DFT results

formula	symmetry	system	method	remark	surface energy [J/m²]
monoclinic NiCo₂Se₄	-	(001) slab, 10.5 Å slab	TM	doubtful: it includes the strain energy of another functional's geometry	1.41
cesium lithium cadmium telluride CsLiCdTe₂	I4̄m2, no. 119	(100) slab, 9.2 Å slab	r2SCAN meta-GGA	-	0.35
calcium yttrium copper germanide CaYCu₂Ge₂	P3̄m1, no. 164	(112̄0) slab, 8.4 Å slab	r2SCAN+SOC	doubtful: it includes the strain energy of another functional's geometry	1.37
Sr₂SbBr	R3̄m, no. 166	(112̄0) slab, 11.9 Å slab	BEEF-vdW	-	0.57
LaRhGa intermetallic	P4/nmm, no. 129	(100) slab, 6.4 Å slab	r2SCAN+D3(BJ)+SOC	-	1.26
zirconium tantalum carbide ZrTaC	C2/m, no. 12	(110) slab, 6.1 Å slab	AM05	doubtful: it includes the strain energy of another functional's geometry	3.02
calcium ruthenium copper silicide CaRuCuSi₂	I4̄m2, no. 119	(100) slab, 9.9 Å slab	N12	doubtful: it includes the strain energy of another functional's geometry	1.64
InSnBi intermetallic	P3m1, no. 156	(112̄0) slab, 6.8 Å slab	SevenNet-l3i5 (machine-learned potential)	-	0.18
lanthanum scandium carbide LaScC	Pmmn, no. 59	(010) slab, 4.6 Å slab	PET-OMat-S (machine-learned potential)	-	0.61
nickel rhodium fluoride NiRhF₆	R3̄, no. 148	(101̄0) slab, 5.7 Å slab	PET-OMat-S (machine-learned potential)	-	0.42
CaYZn₄ intermetallic	Immm, no. 71	(100) slab, 8.8 Å slab	DFT-LDA	doubtful: it includes the strain energy of another functional's geometry	1.27
YAuIn intermetallic	P6̄2m, no. 189	(101̄0) slab, 6.6 Å slab	r2SCAN meta-GGA	-	1.37
Sc₄NiCu₂Ga intermetallic	R3̄m, no. 166	(112̄0) slab, 6.8 Å slab	HSE06 hybrid DFT	doubtful: it includes the strain energy of another functional's geometry	1.38
Mg₂Y₂Cu intermetallic	Ibam, no. 72	(100) slab, 12.7 Å slab	BEEF-vdW	doubtful: it includes the strain energy of another functional's geometry	1.18
In₃Se₂S₂	C2/m, no. 12	(001) slab, 13.3 Å slab	DFT (PBEsol)	-	0.25
CuGe₂P₃	Cc, no. 9	(010) slab, 17.0 Å slab	PBEsol+D3(BJ)	doubtful: it includes the strain energy of another functional's geometry	1.22
iron(II) diphosphate (Fe₂P₂O₇)	P2₁/c, no. 14	(010) slab, 14.7 Å slab	r2SCAN+rVV10	-	0.81
Sr₂Sn intermetallic	Pnma, no. 62	(001) slab, 15.0 Å slab	SOGGA	doubtful: it includes the strain energy of another functional's geometry	0.59
AuAg₄In intermetallic	P3m1, no. 156	(112̄0) slab, 4.4 Å slab	HSE06 hybrid DFT	doubtful: it includes the strain energy of another functional's geometry	0.77
CaAuSb	P63mc	(11-20) surface, 9.3 Å film	DFT (PBEsol)	-	0.83
hafnium tantalum carbide Hf₂Ta₂C₃	R3m, no. 160	(112̄0) slab, 8.0 Å slab	DFT (PBEsol)	-	3.42
tungsten hemiboride (W₂B)	I4/mcm, no. 140	(101) slab, 9.0 Å slab	SevenNet-0 (machine-learned potential)	-	3.36
ScGaAl intermetallic	Pnma, no. 62	(010) slab, 8.1 Å slab	BEEF-vdW	doubtful: it includes the strain energy of another functional's geometry	1.36
VMoO5	Cm	(010) surface, 7.4 Å film	BLYP	doubtful: it includes the strain energy of another functional's geometry	0.51